Simulation summary

CaTcF6 [Fm-3m]; r2SCAN meta-GGA; cell volume per atom 18.2 Å3/atom